Experimentally, unstrained Al2Se3 (wurtzite, P63mc) has a band gap of 3.1 eV (298 K). We ran HSE06 on aluminum selenide in Pna2_1 (+0.8% uniaxial deformation along [100]) and found that its computed band gap is 1.84 eV.
When Zr2Ta3NbN2 in P4mm (+1.6% biaxial strain in the (001) plane) is calculated with sX-LDA, the computed band gap is 0.00 eV.
We ran HSE06 on Al8GaSi in P1 and found that its computed band gap is 0.00 eV.
We ran MGGAC on PdCo2Ni2Si10 in R3m (at 3 gigapascals) and found that its computed band gap is 0.00 eV.
When Fe6Co in R-3m is calculated with HSEsol, the computed band gap is 0.00 eV.
When BaCaTaNbO6 in F-43m (+1% uniaxial deformation along [001]) is calculated with PBEsol+DMFT, the computed band gap is 0.00 eV.
We ran HISS on FePt2Ni in Pmmm and found that its computed band gap is 0.00 eV.
When MgZnPb4Sn2Se4S4 in Pm (at 4 gigapascals) is calculated with HSE06, the computed band gap is 0.29 eV.
When HfIr5Sn4 in P4/mmm is calculated with HSE06, the computed band gap is 0.00 eV.
We ran HSE06 on Sr2Ga2Se5 in Ima2 and found that its computed band gap is 0.89 eV.
We ran LAK on Ba3SrPb2O8 in Amm2 (fixed Ba3SrSn2O8 cell) and found that its computed band gap is 2.20 eV.
When CS2 in P42/mnm is calculated with HSE06+D3(BJ), the computed band gap is 3.79 eV.
We ran LDA on C10H8ClNO2S in P-1 and found that its computed band gap is 3.88 eV.
We ran vdW-DF2 on C5H4O3 in P2_1/c (at 6 gigapascals) and found that its computed band gap is 3.13 eV.
Measurements on unstrained Pd2Si (P-62m) find a band gap of 0 eV (a metal, no gap). We ran HSE06 on hexagonal palladium silicide (under biaxial strain of -3% in the (11-20) plane) and found that its computed band gap is 0.00 eV.
We ran rVV10 on CeHI2 in R3m and found that its computed band gap is 0.00 eV.
When Ag2CuSn2 in I4/mmm is calculated with HSE06, the computed band gap is 0.00 eV.
We ran LDA+SOC on Sr2Pd3CuBi4 in P-4m2 and found that its computed band gap is 0.00 eV.
We ran HSE06 on Co3Pd2 in P4/mmm (fixed Co3Ni2 cell) and found that its computed band gap is 0.00 eV.
When Ba2SnTiO6 in Fm-3m is calculated with HSE06, the computed band gap is 4.45 eV.
When MoNbC2 in P-6m2 (at 5 gigapascals) is calculated with mBEEF, the computed band gap is 0.00 eV.
When Sn3SSe3Te2 in P3m1 (P3m1-type order, 0% pairs of dissimilar atoms) is calculated with HSE06+D3(BJ), the computed band gap is 0.00 eV.
We ran HSE06 on In5AlP5Sb in Pmm2 and found that its computed band gap is 0.97 eV.
We ran GW (G0W0 from r2SCAN) on BaAl2ZrO6 in R32 and found that its computed band gap is 4.92 eV.
When SrBiFeZrO6 in R3 is calculated with HSE06 (remark: not the ground state), the computed band gap is 3.59 eV.
We ran LDA on Cd2HgZnS4 in Cm and found that its computed band gap is 0.66 eV.
We ran LDA on NaZn2AlSe4 in Ama2 and found that its computed band gap is 0.56 eV.
When Ge3Sn4 in P-3m1 is calculated with OFR2, the computed band gap is 0.00 eV.
We ran WC on NaUSe4 in R-3m and found that its computed band gap is 0.00 eV.
When Sc4Sb2AsP in P-3m1 is calculated with r2SCAN, the computed band gap is 0.00 eV.
We ran HISS on TaW3S4Se4 in Imm2 (under biaxial strain of -0.8% in the (010) plane) and found that its computed band gap is 0.00 eV.
When Pt6TeSe7 in Cm is calculated with rVV10, the computed band gap is 0.00 eV.